Simulation summary

formula	theory	density [g/cc]	formation energy ΔE$_{cp}$ relative to the most competing phases [meV per atom]	measured
zinc silicate-III	DFT-PBEsol	4.27	12	Zn2SiO4 (willemite, R-3): density = 4 g/cm³ (specific gravity of mineral)